DFT results

Calculations on the reaction O-[C3H9Si]* + Ir(acac)3 → O-Ir(acac)2* + [C3H9Si]acac (Ir(acac)3 = tris(acetylacetonato)iridium) at a full inhibitor layer of (dimethylamino)trimethylsilane (bound by SiMe3(NMe2) + H* → SiC3H9* + C2H7N; 2.8 per nm²) on OH-terminated amorphous SiO$_{2}$ (4.1 OH nm⁻²) (1.45 nm² periodic slab model) with optB88-vdW//r²SCAN+rVV10 (remark: not checked against measurements; from a constrained structure, not a true saddle; one patch of a glass that a learned potential made; the slab has a lower form) yield a transition-state energy (relative to the separated reactants) of 3.73 eV.